Calculated properties

| Crystal | System | Method | Remark | Oxygen–silicon bond length [angstrom] | Length of the shortest hydrogen bond accepted from O (H to acceptor) [angstrom] | H···acceptor distance of the hydrogen bond accepted from N [angstrom] |
|---|---|---|---|---|---|---|
| α-cristobalite SiO2(101) with 4.9 single silanols per nm² | surface O atom (bonded to Si; accepting an H bond from N, accepting 2 H bonds from O; 0.1 Å below the adsorbate-free surface's top heavy atom) beside reacted HNEtMe (turned into C3H10N (with H from the slab, with no bond to the surface)), coverage 0.61 per nm² | r2SCAN+rVV10 | other products may be lower | 1.58 | 2.12 | 1.43 |